Within HSE06, a (100) slab of Nb3N (space group Pnma) (5.5 Å thin film) is found to have a computed bandgap energy of 0.0 eV.

Within HSE06, a (101) slab of tetragonal dichromium boride (9.8 Å thin film) is found to have a computed bandgap energy of 0.0 eV. Experiment gives bulk Cr2B (tetragonal, I4/mcm) a band gap of 0 eV (metallic, no gap).